Task: estimate the r²SCAN+rVV10 result for HoTe(100)/BaZrO<sub>3</sub>(100), fit 2 (remark: this method failed a lab check: work of separation).
Answer: work of separation 0.577 J/m²

Task: estimate the HSE06 with r²SCAN's spin-orbit shift result for monolayer AlOCl stacked on monolayer GeS.
Answer: calculated lower sheet's gap 2.38 eV and calculated upper sheet's gap 7.51 eV

Q: What does r²SCAN give for the (1 0 1) surface of tetragonal PbBi<sub>2</sub>Nb<sub>2</sub>O<sub>9</sub> (remark: perhaps lowered by a distortion)?
A: The surface energy is 0.73 J/m2.

Q: What does r²SCAN+rVV10 give for Ta<sub>3</sub>AlC<sub>2</sub>(0001)/TiB<sub>2</sub>(0001)?
A: The work of separation is 8.45 J/m², the shortest distance across is 2.43 Å and the contact potential is -1.14 eV.

Q: What does r²SCAN give for Mn3Co4Ga [I4/mmm]?
A: The net moment is 1.52 μB/atom.

Q: What does r²SCAN+rVV10 give for Na(100)/Zr<sub>2</sub>Si(001)?
A: The work of separation is 1.23 J/m², the shortest distance across is 3.26 Å and the contact potential is -1.41 eV.

Task: estimate the r²SCAN+rVV10 result for monolayer CdPSe<sub>3</sub> stacked on monolayer In2Se3-tet.
Answer: binding energy 12.0 meV/Å², spacing 3.53 Å and interface dipole -0.0178 eV

Q: What does r²SCAN+rVV10 with HSE06 band edges give for monolayer Bi<sub>2</sub>Te<sub>2</sub>Se stacked on monolayer MoTeS?
A: The electron barrier from the lower sheet into the upper is -0.283 eV.

Task: estimate the r²SCAN+rVV10 with HSE06 band edges result for Ima2 Ba2In2O5(100) on I4/mmm BaO2(001).
Answer: valence offset (film less substrate) 0.0210 eV and conduction offset (film less substrate) -1.66 eV

Q: What does r²SCAN+rVV10 with HSE06 band edges give for a NiAl(110) contact to BAs(110) (remark: this method failed a lab check: a barrier's change between two metals on one substrate)?
A: The electron barrier is 1.30 eV and the hole barrier is 0.458 eV.

Q: What does r²SCAN+rVV10 give for P63/mmc AuSn(10-11) on P63mc CdS(10-10) (remark: this method failed a lab check: work of separation)?
A: The work of separation is 0.953 J/m².

Task: estimate the r²SCAN+rVV10 with HSE06 band edges result for R-3m RbNdO2(0001) on Pmn21 Cu2CdSiSe4(110) (remark: 4f levels left out).
Answer: valence offset (film less substrate) 1.25 eV and conduction offset (film less substrate) 4.46 eV

Task: estimate the r²SCAN+rVV10 result for TiAl<sub>3</sub>(101)/SrSi<sub>6</sub>N<sub>8</sub>(100), fit 2.
Answer: shortest distance across 1.86 Å and interface dipole 0.0265 eV

Task: estimate the r²SCAN+rVV10 result for Ge<sub>4</sub>As<sub>2</sub>Te<sub>7</sub>(0001)/Bi<sub>2</sub>Te<sub>2</sub>S(0001).
Answer: work of separation 0.334 J/m² and shortest distance across 3.78 Å

Q: What does r²SCAN+rVV10 give for Pt(110)/Zr<sub>5</sub>Si<sub>3</sub>(10-10)?
A: The work of separation is 5.83 J/m², the shortest distance across is 2.34 Å and the contact potential is 1.69 eV.

Task: estimate the r²SCAN+rVV10 result for P63/mmc Re(10-10) on P-1 Te3SeO8(001).
Answer: shortest distance across 1.71 Å and interface dipole -1.14 eV

Task: estimate the r²SCAN+rVV10 result for Ta(110)/LaGaO<sub>3</sub>(001), fit 2.
Answer: shortest distance across 2.06 Å and interface dipole 1.60 eV

Q: What does r²SCAN+rVV10 with HSE06 band edges give for In<sub>6</sub>S<sub>7</sub>(101) covered by InS(100), fit 2?
A: The valence offset (film less substrate) is -1.63 eV and the conduction offset (film less substrate) is -0.449 eV.

Q: What does r²SCAN+rVV10 give for Ag(111)/CaNb<sub>2</sub>O<sub>6</sub>(010), fit 2 (remark: this method failed a lab check: work of separation)?
A: The work of separation is 0.660 J/m².

Task: estimate the r²SCAN+rVV10 result for PdTe<sub>2</sub>(0001)/SnTe(111) (remark: this method failed a lab check: work of separation).
Answer: work of separation 0.400 J/m²

Task: estimate the r²SCAN+rVV10 result for CoSi<sub>2</sub>(110)/NiSi<sub>2</sub>(110), fit 3.
Answer: work of separation 3.98 J/m², shortest distance across 2.24 Å and contact potential 0.320 eV

Task: estimate the r²SCAN+rVV10 result for P6/mmm TaB2(0001) on I41/a CaMoO4(101) (remark: this method failed a lab check: work of separation).
Answer: work of separation 1.75 J/m²

Q: What does r²SCAN+rVV10 give for Nb<sub>5</sub>Si<sub>3</sub>(100)/RuGe(100) (remark: this method failed a lab check: work of separation)?
A: The work of separation is 4.06 J/m².

Q: What does r²SCAN+rVV10 give for AlB<sub>2</sub>(0001)/Ba<sub>2</sub>NF(0001)?
A: The shortest distance across is 3.14 Å and the interface dipole is 3.03 eV.

Task: estimate the HSE06 + spin-orbit coupling result for the In<sub>0.1875</sub>Al<sub>0.5625</sub>Ga<sub>0.25</sub>Sb/GaAsSb (Sb fraction 0.9375) interface on GaAs<sub>0.0625</sub>Sb<sub>0.9375</sub>(001).
Answer: electron barrier from the first layer into the second -0.466 eV, hole barrier from the first layer into the second -0.136 eV, calculated first layer's gap 1.16 eV and calculated second layer's gap 0.561 eV

Task: estimate the r²SCAN+rVV10 with HSE06 band edges result for MgV<sub>2</sub>O<sub>6</sub>(001) covered by HfSiO<sub>4</sub>(110).
Answer: valence offset (film less substrate) -0.177 eV and conduction offset (film less substrate) 3.13 eV

Task: estimate the r²SCAN+rVV10 result for TaTe<sub>4</sub>(110)/SrCN<sub>2</sub>(01-12), fit 2 (remark: this method failed a lab check: work of separation).
Answer: work of separation 0.229 J/m²

Q: What does r²SCAN+rVV10 give for R-3 CrI3(0001) on Fd-3m Si(111)?
A: The shortest distance across is 3.65 Å.

Q: What does HSE06 with r²SCAN's spin-orbit shift give for monolayer BN stacked on monolayer In2Se3-oct?
A: The calculated lower sheet's gap is 1.50 eV and the calculated upper sheet's gap is 5.65 eV.

Q: What does r²SCAN+rVV10 with HSE06 band edges give for SrSe(100) covered by La<sub>2</sub>SiO<sub>5</sub>(010)?
A: The valence offset (film less substrate) is -2.42 eV and the conduction offset (film less substrate) is 0.887 eV.

Task: estimate the r²SCAN+rVV10 with HSE06 band edges result for MoSe<sub>2</sub>(0001) covered by RbTmO<sub>2</sub>(10-14), fit 2 (remark: 4f levels left out).
Answer: valence offset (film less substrate) -0.119 eV and conduction offset (film less substrate) 3.60 eV

Q: What does r²SCAN+rVV10 with HSE06 band edges give for ZrSe<sub>2</sub>(0001) covered by CrGeTe<sub>3</sub>(0001)?
A: The valence offset (film less substrate) is 0.318 eV.